- La(Ru1−xPtx)2 (x = 0.75) (Fd-3m, cubic), random alloy: r2SCAN mean nearest neighbour distances (Ru–Ru) 2.67 Å, mean nearest neighbour distances (Ru–Pt) 2.74 Å, mean nearest neighbour distances (Pt–Pt) 2.77 Å
- zinc-blende SiC, Be_Si center: r2SCAN with HSE06 band edges (remark: further charges may be stable) transition level above valence band (-1/-2) 1.44 eV, transition level below conduction band (-1/-2) 0.79 eV; vs experimental value: SiC (phase not stated): defect level above the valence band 0.42 eV (for Be, Hall mobility, acceptor, one of two levels of double acceptor, simplified analysis, Hall measurements)
- LuVxAs1−xO4 (x = 0.5) (I41/amd, tetragonal), random alloy: HSE06 calculated band gap 4.99 eV
- BiCr3B4O12(11-23) slab (R32, rhombohedral), top layer O (out of BO), then a half layer of O and Cr, from the bulk band edges: r2SCAN+U ionization energy 5.81 eV